{"compound": "β-Si3N4(0001) with 6.0 F and 6.0 NH per nm²", "system": "C atom (bonded to H, O and 2 C) of intact adsorbed AlMe2(OiPr), coverage 0.67 per nm²", "method": "r2SCAN ΔSCF on r2SCAN+rVV10 geometries", "remark": "its lab check passed, but had no case like this; at best metastable, as a reacted form is lower", "binding energy Eb of the carbon 1s level with respect to the vacuum level of the surface without adsorbates (calibrated to one measured line) [eV]": 291.02}